DFT results

With PBEsol (partly with r²SCAN force constants) + T-matrix and Boltzmann transport, we obtain for Au_Si in 4H-SiC in P6_3mc, hexagonal (polytype 4H, h-type Si site, defect charge -1, unpaired electrons: 2, carrier scattering omitted, 1E20 defects/cm3, temperature 300 K, relaxation-time approx.) (remark: the same calculation in r2SCAN missed its lab check on dopants that give free carriers; the defect's scattering is probably a little low; leaves out scattering by the defect's spin or reorientation; from a small supercell, whose images affect the defect strongly; rough, as its distortion may be an artifact of one k-point; the force constants are rough; sensitive to a small gap between the defect's levels) a frequency below which phonons carry 50% of the heat of 5.6 THz and a phonon MFP at 50% thermal conductivity accumulation of 72 nm.